DFT results

| Formula | Space group | System | Theory | Remark | Result |
|---|---|---|---|---|---|
| WTiS4 | Imma | at 15 GPa | GFN1-xTB (tight binding) | - | mean density of states in a window of roughly ±0.4 eV centred on EF 0.738 states/eV per atom |
| orthorhombic Nb3HfO8 | Pmmm | +1.6% (001) biaxial strain | DFT (PBEsol) | - | mean density of states in a window of roughly ±0.4 eV centred on EF 0.491 states/eV per atom; strain energy 9.573 meV atom⁻¹; average in-plane stress (σxx + σyy)/2 (tensile > 0) 8.101 GPa |
| hexagonal Cr2Ti | P63/mmc | same cell size and shape as HfCr2 | SCAN | - | mean density of states in a window of roughly ±0.4 eV centred on EF 0.830 states/eV per atom |
| cubic SnBaN3 | Pm-3m | - | SCAN | - | mean density of states in a window of roughly ±0.4 eV centred on EF 1.030 states/eV per atom |
| CoZnO2 | Cm | - | DFT (PBE) | doubtful | mean density of states in a window of roughly ±0.4 eV centred on EF 0.141 states/eV per atom |
| orthorhombic FeSe | Cmme | - | rVV10 | - | mean density of states in a window of roughly ±0.4 eV centred on EF 0.660 states/eV per atom; maximum atom-resolved spin moment 1.848 Bohr magnetons |
| cubic Hg2Pt2O7 | Fd-3m | uniaxial strain ∥ [001]: -1% | DFT (PBE) | doubtful | mean density of states in a window of roughly ±0.4 eV centred on EF 0.499 states/eV per atom |
| monoclinic GaInBSb3 | Cm | - | DFT (PBE) | - | mean density of states in a window of roughly ±0.4 eV centred on EF 0.117 states/eV per atom |
| cubic Si | Pm-3m | initial space group R-3m | optB88-vdW | - | mean density of states in a window of roughly ±0.4 eV centred on EF 0.467 states/eV per atom; energy difference ΔE with respect to the Pm-3m phase 3.45 meV atom⁻¹ |
| hexagonal MoWTaP3 | P-6m2 | 14% unlike-species pairs, P-6m2 ordering | RPBE | - | mean density of states in a window of roughly ±0.4 eV centred on EF 0.405 states/eV per atom |
| monoclinic ReWSe4 | P21/m | - | r2SCAN meta-GGA | - | mean density of states in a window of roughly ±0.4 eV centred on EF 0.313 states/eV per atom |
| monoclinic Ni3Pt3GeSi5 | Pm | shear strain of +2.4% between the [010] and [001] directions | DFT (PBEsol) | doubtful | mean density of states in a window of roughly ±0.4 eV centred on EF 0.268 states/eV per atom |
| hexagonal MoW2VS8 | P-6m2 | - | rVV10 | - | mean density of states in a window of roughly ±0.4 eV centred on EF 0.154 states/eV per atom; spin polarization P close to the Fermi level -24.42 %; maximum atom-resolved spin moment 0.748 Bohr magnetons |
| orthorhombic ordered Hf0.25Ti0.75Si | Pmn21 | 40% unlike-species pairs, Pmn21 ordering | DFT (PBE) | - | mean density of states in a window of roughly ±0.4 eV centred on EF 0.400 states/eV per atom; energy relative to the P21/m ordering with 30% unlike pairs -0.716 meV atom⁻¹ |
| monoclinic V3MoO8 | Cm | external pressure of 3 GPa | PBE+U | - | mean density of states in a window of roughly ±0.4 eV centred on EF 0.311 states/eV per atom |
| orthorhombic Al6Cu5Pt | Pmmm | - | rev-vdW-DF2 | - | mean density of states in a window of roughly ±0.4 eV centred on EF 0.235 states/eV per atom |
| Ge3HfNb2O9 | P4mm | - | rVV10 | - | mean density of states in a window of roughly ±0.4 eV centred on EF 0.244 states/eV per atom |
| W2V2S5Te3 | Cm | - | r2SCAN+rVV10 | - | mean density of states in a window of roughly ±0.4 eV centred on EF 0.419 states/eV per atom |
| cubic Al4FeHgO8 | F-43m | - | DFT (PBE) | doubtful | mean density of states in a window of roughly ±0.4 eV centred on EF 0.203 states/eV per atom; spin polarization P close to the Fermi level -97.70 % |
| hexagonal Co2Li | P63/mmc | ferromagnetic order | r2SCAN meta-GGA | - | mean density of states in a window of roughly ±0.4 eV centred on EF 0.692 states/eV per atom; spin polarization P close to the Fermi level -64.99 %; maximum atom-resolved spin moment 1.834 Bohr magnetons |
| monoclinic VInTe4 | P21/m | NSP calculation | DFT-LDA | - | mean density of states in a window of roughly ±0.4 eV centred on EF 0.769 states/eV per atom |
| rhombohedral Co2OS | R-3m | NSP calculation | DFT (PBEsol) | doubtful | mean density of states in a window of roughly ±0.4 eV centred on EF 1.310 states/eV per atom |
| trigonal WTaSe4 | P-3m1 | +1.6% axial strain along [1-100] at fixed cross-section | DFT-LDA | - | mean density of states in a window of roughly ±0.4 eV centred on EF 0.339 states/eV per atom |
| trigonal Mo4Ta2CN5 | P3m1 | - | r2SCAN+rVV10 | - | mean density of states in a window of roughly ±0.4 eV centred on EF 0.372 states/eV per atom |
| orthorhombic V2TiZrO8 | C222 | - | r2SCAN meta-GGA | - | mean density of states in a window of roughly ±0.4 eV centred on EF 0.401 states/eV per atom; spin polarization P close to the Fermi level 99.47 %; maximum atom-resolved spin moment 1.045 Bohr magnetons |
| α-Co2Si | - | - | r2SCAN meta-GGA | - | mean density of states in a window of roughly ±0.4 eV centred on EF 0.618 states/eV per atom; spin polarization P close to the Fermi level -31.61 %; maximum atom-resolved spin moment 1.021 Bohr magnetons |
| La2CoIn5Ga5 | I-4m2 | - | DFT (PBEsol) | - | mean density of states in a window of roughly ±0.4 eV centred on EF 0.390 states/eV per atom |
| monoclinic Ag3Ir3Mo2W4 | Pm | - | optB88-vdW | - | mean density of states in a window of roughly ±0.4 eV centred on EF 0.670 states/eV per atom |
| orthorhombic WGeNi | Amm2 | same cell size and shape as WGeSi | WC | - | mean density of states in a window of roughly ±0.4 eV centred on EF 0.961 states/eV per atom |
| orthorhombic Hf2WNbGe8 | Pmmm | - | AM05 | - | mean density of states in a window of roughly ±0.4 eV centred on EF 0.404 states/eV per atom |
| trigonal Al2Ga4N5P | P3m1 | - | revPBE | - | mean density of states in a window of roughly ±0.4 eV centred on EF 0.043 states/eV per atom |
| cubic Zn3Ni2Si | Fd-3m | - | revPBE | doubtful | mean density of states in a window of roughly ±0.4 eV centred on EF 0.318 states/eV per atom |